First-principles data

dangling bond on an As atom bonded to three Ga, near the HfO2–GaAs(110) interface, 1.1 Å into GaAs from interface 2, bottom GaAs (110) face / HfO2 by HSE06 hybrid DFT (remark: one site in one model; one charge is only metastable; this method failed its lab check on Si and SiC; includes rebonding) -> vertical level above valence band of GaAs (charge +1 to 0) 1.00 eV, relaxation energy after the vertical transition (charge +1 to 0) 1.59 eV, mass-weighted displacement ΔQ between the charge states (+1/0) 10.8 amu^½ Å
gas-phase dissociation HfMe(NMe2)2⁺ → HfMe(NMe2) + NMe2⁺ by ωB97M-V//ωB97X-D3(BJ) (remark: not checked against measurements; the spin-orbit correction may lower a closed shell slightly too much; a ground state's spin is unsure; the ion is taken intact, though it has a lower isomer) -> dissociation energy at 0 K 7.05 eV
gas-phase dissociative ionization e⁻ + ZnHMe → ZnMe + H⁺ + 2 e⁻ by ωB97M-V//ωB97X-D3(BJ) (remark: not checked against measurements) -> thermochemical threshold energy at 0 K 16.86 eV
amorphous 1:2:1 indium-gallium-zinc oxide, Ga atom (bonded to 4 O; 3.85 Å from the defect) at an O vacancy (charge 0; the missing O was bonded to 3 In and 1 Ga; nearest metals In at 1.3 Å, Ga at 2.0 Å, In at 2.4 Å, In at 2.5 Å and Zn at 3.1 Å) by r2SCAN meta-GGA (remark: not checked against measurements; a learned potential made the glass; with the core hole its sign may differ) -> initial-state Ga 1s binding-energy shift (relative to its element's mean in the defect-free film) -0.19 eV, initial-state Ga 1s binding-energy shift (relative to the same atom without the defect) -0.09 eV
C2H5* → CH3CH* + H* step on the Al-terminated γ-TiAl(110) slab by r2SCAN+rVV10//rev-vdW-DF2 (remark: not checked against measurements; the slab's lower magnetic state isn't used) -> reaction energy (each species adsorbed separately) -0.65 eV
amorphous 10:1:1 indium-gallium-zinc oxide, O atom (bonded to 2 In and 1 Ga; 2.73 Å from the defect) at interstitial H (charge -1; as H on metal; nearest metals In at 2.0 Å, In at 2.0 Å, In at 2.5 Å, In at 3.0 Å and Zn at 3.1 Å) by r2SCAN meta-GGA (remark: such values missed their lab check; a learned potential made the glass; usually not the lowest form at this charge) -> quadrupole coupling C_Q of ¹⁷O 4.75 MHz, field-gradient asymmetry η 0.55
monoclinic (P21/c) HfO2 with Er on 6.25% of the cation sites and compensating vacancies on 1.56% of the O sites, clamped to the polar phase's (001) plane at -2% biaxial strain, in its own lowest orientation, one quasi-random Hf30Er2O63 cell by r2SCAN+rVV10 -> density 10.331 g/cm³, effective polar phonon frequency 361 cm-1
tetragonal zirconium oxide, Ti_Zr defect by HSE06 hybrid DFT (remark: this charge state isn't settled) -> distance from the Ti atom to its nearest neighbour, O (charge +2) 1.84 Å, displacement of the Ti atom from the lattice site (charge +2) 0.40 Å, distance from the Ti atom to its nearest neighbour, O (charge 0) 1.87 Å, displacement of the Ti atom from the lattice site (charge 0) 0.00 Å, distance from the Ti atom to its nearest neighbour, O (charge -1) 2.01 Å, displacement of the Ti atom from the lattice site (charge -1) 0.00 Å